Ba2Tb2Cu2Ti2O11 (space group P4/mmm) was studied in r2SCAN+U, where its principal EFG component Vzz at the Ba site equals 6.21 ×10²¹ V/m², its barium electric field gradient (EFG) asymmetry parameter equals 0.00, its Ba quadrupolar coupling constant CQ (absolute value) equals 35.4 MHz, its highest Ba NQR frequency equals 17.7 MHz, its principal EFG component Vzz at the Cu site equals -9.88 ×10²¹ V/m² and its copper electric field gradient (EFG) asymmetry parameter equals 0.00. Within DFT (r2SCAN), Au3Ga2 (space group Pnma) is found to have a ⟨q_Bader⟩(Au) of -0.48 e and a ⟨q_Bader⟩(Ga) of 0.72 e. Within DFT (r2SCAN), ZrZnIn (space group P63/mmc) is found to have an ε2 at 0.5 eV excluding the intraband (Drude) term of 19, an ε2 at 0.75 eV excluding the intraband (Drude) term of 25, an ε2 at 1 eV excluding the intraband (Drude) term of 28, an ε2 at 1.25 eV excluding the intraband (Drude) term of 27, an ε2 at 1.5 eV excluding the intraband (Drude) term of 21 and an ε2 at 2 eV excluding the intraband (Drude) term of 17. TlAgB2Cl8 (space group R-3) was studied in r2SCAN+rVV10, where its average QTAIM atomic volume of Tl equals 29.2 Å³, its average QTAIM atomic volume of Ag equals 19.6 Å³, its average QTAIM atomic volume of B equals 2.5 Å³ and its average QTAIM atomic volume of Cl equals 26.9 Å³. Ta2Nb4Mo (space group P-1) was studied in DFT (r2SCAN), where its shear elastic modulus equals 38.7 GPa, its modulus of elasticity in tension equals 109 GPa, its Poisson's ratio σ equals 0.41, its crystal density equals 11.2 g/cm3, its hydrostatic bulk modulus equals 193 GPa and its universal anisotropy factor AU equals 1.1. Al2SnCl8 (tin(II) tetrachloroaluminate) (space group C2/c) was studied in r2SCAN+rVV10, where its m*e (∥ layers) equals 1.8 m_e, its n-type DOS effective mass equals 4.6 m_e, its conduction band effective density of states Nc at room temperature equals 2.5e+20 cm⁻³, its CB1–CB2 separation equals 0.00 eV, its mh* equals 4.5 m_e and its effective mass of holes within the layers equals 4.1 m_e. La2Rh3IrP4 (space group P-4m2) was studied in DFT (r2SCAN), where its reflectance at 450 nm equals 41 %, its reflectance at 550 nm equals 45 %, its reflectance at 633 nm equals 49 % and its reflectance at 650 nm equals 49 %. Within DFT (r2SCAN), TiRhGa2 (space group Cmcm) is found to have a volume per atom of 15.3 Å³/atom.